Simulation summary

| crystal | space group | case | method | WF [eV] |
|---|---|---|---|---|
| Pt$_3$Ge$_2$ | Pnma, no. 62 | (1 0 0)-oriented surface, terminated by 2 Pt over Ge | DFT (r2SCAN) | 4.96 |
| CaY$_4$Bi$_5$ | Immm, no. 71 | (0 1 1)-oriented surface, terminated by Bi over Y, Bi, Y, Bi, Y, Bi and Y | r2SCAN+rVV10 | 4.76 |